a collision-limit estimate on ωB97M-V//PBE0-D3(BJ) gives the gas-phase reaction MoO(OH)4 → MoO(OH)3 + OH (remark: not checked against measurements) a log10 of an upper bound on the high-pressure rate constant in s⁻¹ (200 °C) of -12.8, a log10 of an upper bound on the high-pressure rate constant in s⁻¹ (300 °C) of -7.3 and a log10 of an upper bound on the high-pressure rate constant in s⁻¹ (400 °C) of -3.5.

PBEsol + transition-state theory with r²SCAN vibrations gives Al8Mo3 in C2/m (0.2 at.% excess Mo, cell with β = 101°) (remark: the same calculation in r2SCAN missed its lab check on diffusion in compounds; a lower path may exist) a Arrhenius activation energy at 300 °C of the net-transport (not tracer) diffusivity of whole formula units (along a) of 2.84 eV, a log10 of the net-transport (not tracer) diffusivity of whole formula units in cm²/s at 100 °C (along a) of -41.0, a log10 of the net-transport (not tracer) diffusivity of whole formula units in cm²/s at 300 °C (along a) of -27.6 and a log10 of the net-transport (not tracer) diffusivity of whole formula units in cm²/s at 400 °C (along a) of -23.9.

r²SCAN-D4//PBE0-D3(BJ) predicts that the gas-phase reaction SiBr4 + H2S → SiBr3(SH) + HBr (remark: not checked against measurements) has a reaction enthalpy at 298 K of 24.3 kJ/mol.

HSE06 on r²SCAN geometries predicts that an O atom (bonded to 3 Zn; 3.25 Å from the defect) at an O vacancy holding two H (charge 0; as two H on metals; the missing O was bonded to 4 Zn; nearest metals Zn at 1.7 Å, Zn at 1.8 Å, Zn at 2.8 Å, Zn at 2.9 Å and Zn at 3.7 Å) in amorphous Ga-Zn mixed oxide with a molar Ga-to-Zn ratio of 1:5 (remark: such values missed their lab check; a learned potential made the glass) has a quadrupole coupling C_Q of ¹⁷O of 4.82 MHz.

r²SCAN + transition-state theory with r²SCAN vibrations gives a Ta self-interstitial (Ta_i) in ditantalum silicide in I4/mcm (remark: this method missed its lab check on diffusion in compounds; its lowest form is Ta on Si's site plus Si interstitial) a log10 of the defect's own diffusion coefficient in cm²/s at 300 °C (along c) of -15.5.

r²SCAN+rVV10 gives the reaction [C5H7O2]* + Mo(CO)6 → [C5H7O2]Mo(CO)5* + CO at a full inhibitor layer of acetylacetone (enol) (bound by Hacac → C5H7O2* + ½ H2; 3.3 per nm²), less one molecule per cell, on bare Mo(110) (1.54 nm² cell) (remark: not checked against measurements; other bonds change too) a reaction energy (from the separated reactants to the adsorbed products) of -1.95 eV and a reaction energy (from the separated reactants to the separated products) of -1.96 eV.

r2SCAN meta-GGA predicts that a substitutional Rh impurity at the Ta site (Rh_Ta) in B-tantalum pentoxide has a Bader charge of the Rh atom (defect charge -2) of 1.54 e and a Bader charge of the Rh atom (defect charge -3) of 1.33 e.

rev-vdW-DF2 on r²SCAN+rVV10 geometries predicts that the reaction Al-N + NH3 → Al-NH2 + H-N of one molecule with one Al-N bond in amorphous phase of AlN (at one 1.9 Å bond picked as typical, with the attacked Al bonded to 4 N, and the leaving N to 4 Al at angles of 112°, 116° and 121° to the bond) (remark: barely checked against measurements; a learned potential made the glass; other bonds change too; probably about 0.2 eV too low, to judge by coupled cluster on molecules; the search is unsure in glasses with a metal; the attacked bond doesn't fully break) has a transition-state energy (relative to the free gas and the empty glass) of 4.16 eV.

r²SCAN+rVV10 gives K/GaSe monolayer with one upper-face Se monovacancy (one K atom, no substrate) (where it lands from below) a Bader charge of K of 0.89 e, a Hirshfeld moment of K of 0.00 μB, a net spin moment of 1 μB and a shortest K-Se distance of 3.24 Å.

RPBE ΔSCF on r²SCAN+rVV10 geometries gives an S atom (bonded to H and C, and to Co of the surface) of intact adsorbed MeSH on pristine CoSi2(111) terminated by a complete Si–Co–Si triple layer (coverage 0.91 per nm²) (remark: not checked against measurements) a core-level S 2p3/2 binding-energy shift (relative to S bonded to H and C in gaseous MeSH, after adding the adsorbate-free surface's work function) of -0.71 eV.

PBEsol ΔSCF on r²SCAN+rVV10 geometries gives an O atom (in CO; bonded to C, and to W of the surface) of reacted tricarbonyl(1,3-cyclohexadiene)ruthenium (split into C8H8O2Ru (on W) and CO (on W)) on adsorbate-free W(110) (coverage 0.88 per nm²) (remark: its lab check passed, but had no case like this; other products may be lower) a core-level O 1s binding energy (from the Fermi level, calibrated to one measured line) of 531.16 eV.

ωB97X-D3(BJ) predicts that the gas-phase ligand exchange SiF4 + AlH(CH3)2 → SiHF3 + Al(CH3)2F has a transition-state entropy at 298 K and 1 bar (relative to the separated reactants, singlet path, step 1 of 2) of -155.1 J/(mol K) and a zero-point contribution to the transition-state enthalpy (relative to the separated reactants, singlet path, step 1 of 2) of 5.2 kJ/mol.